Simulation summary

Ca2MgPAs (Cmc21), +2.4% biaxial strain in the (010) plane by HSE06 => computed lowest direct band-gap energy E_dir 2.214 eV